With r2SCAN+rVV10, we obtain for a neutral lead-on-bismuth antisite defect in PbBi2S4 (space group R-3m, rhombohedral) (28-atom simulation cell) a mean outward relaxation of the nearest neighbours around the defect of 0.067 angstrom and a largest host-atom relaxation distance of 0.084 angstrom.
With MACE-MPA-0 (machine-learned potential), we obtain for a neutral Sn vacancy (5-fold site) in SnCl2 (space group C2/m) (27-atom cell, Cl-rich) (remark: doubtful: it includes the strain energy of another functional's geometry) a formation energy E_f of -2.1 eV.
Calculations on PtPdIn(010) surface (space group C2/m, monoclinic) (4.1 Å thick film) with DFT (PBEsol) (remark: doubtful) yield a density of electronic states g(E) within roughly 0.2 eV on either side of the Fermi level of 0.714 states/eV per atom.
With DFT (PBEsol), we obtain for a neutral F interstitial in Si5C (space group Cmc21) (60-atom cell) a density of electronic states g(E) within roughly 0.4 eV on either side of the Fermi level of 0.106 states/eV per atom.
With DFT (r2SCAN), we obtain for Ge5S2Se2Te(11-20) surface (space group R3m, rhombohedral) (3.9 Å thick film) an ionisation energy of 5.1 eV.
With r2SCAN+rVV10, we obtain for NiGeO3 (space group R-3, rhombohedral) a maximum atom-resolved spin moment of 1.685 μ_B.
With rSCAN, we obtain for Ta3Pd2 (space group I4/mmm, tetragonal) a density of electronic states g(E) within roughly 0.4 eV on either side of the Fermi level of 0.690 states/eV per atom.
Calculations on Li2CdSiS4(100) surface (space group I-4, tetragonal) (8.4 Å thick film) with hybrid DFT (HSE06) yield an average nearest-neighbour interatomic distance of 2.225 angstrom, a distance between the top and bottom atomic planes of the slab of 8.293 angstrom and a minimum distance between any two atoms of 2.092 angstrom.
Calculations on a slab model of the (100) surface of CuAsSe2 (thickness t ≈ 8 Å (ordered-cell indices)) with hybrid DFT (HSE06) yield a calculated band-gap energy of 0.9 eV.
With DFT (PBEsol), we obtain for TiPdAl(10-10) surface (space group P63/mmc, hexagonal) (3.8 Å thick film) a workfunction of 4.6 eV.
With HISS, we obtain for a neutral silicon-on-germanium antisite defect (next to 2 Ge and 2 Si) in Ge4SiC (space group I-4m2, tetragonal) (30-atom simulation cell) a density of electronic states g(E) within roughly 0.4 eV on either side of the Fermi level of 0.008 states/eV per atom.
With hybrid DFT (HSE06), we obtain for Zr8CuNiGa2 (space group P422, tetragonal) a density of electronic states g(E) within roughly 0.4 eV on either side of the Fermi level of 0.924 states/eV per atom and an ω_max(Γ) of the simulation cell of 232.0 1/cm.
Calculations on the (110) surface of ZnSnBi2 (space group I-42d) (9.1 Å film) with optB86b-vdW yield a workfunction of 4.4 eV.
Calculations on the (001) surface of FePd2Ni6 (space group C2/m) (10.8 Å film) with vdW-DF-cx (remark: doubtful: it includes the strain energy of another functional's geometry) yield a surface energy γ of 2.4 J/m².
With DFT (r2SCAN), we obtain for the (11-20) surface of CsCoF3 (space group P63/mmc) (6.2 Å film) a magnetic moment of 0.6 μB/atom.
With MACE-MPA-0 (machine-learned potential), we obtain for a neutral cobalt-on-hafnium antisite defect (next to 4 Co and 4 Fe) in Hf3FeCo2 (space group P-3m1, trigonal) (36-atom supercell, referenced to the pure elements) a formation energy E_f of 1.5 eV.